DFT results

* Sr2FeTiO6 (P4/mmm): r2SCAN+U net magnetic moment 0.40 μB/atom
* VAl2B4 (R-3m): DFT (r2SCAN) volume 9.4 Å³/atom
* CdI2-type HfS₂: r2SCAN+rVV10 net magnetic moment 0.00 μB/atom
* YInF6 (P-6): r2SCAN+rVV10, averaged at 300 K mean hole mass 9.62 mₑ
* NbRhSn half-Heusler: r2SCAN+rVV10 net magnetic moment 0.00 μB/atom
* YBr3 (R-3): r2SCAN+D4 volume 35.3 Å³/atom
* tetragonal TiSiTe (#129): r2SCAN+D4 volume 20.3 Å³/atom
* CsPt2Zn (P63/mmc), (0001) surface: DFT (PBE) surface energy 0.29 J/m2